DFT (r2SCAN) predicts that an O atom (bonded to 1 Ga and 3 Zn at 1.87 to 2.08 Å) in a-InGaZnO₄ at a low density of 5.53 g/cm³ (defect-free, quenched sample 1) (remark: such values missed their lab check; a learned potential made the glass) has a ¹⁷O quadrupolar coupling constant C_Q of -1.25 MHz and an asymmetry parameter η of the electric field gradient tensor of 0.65.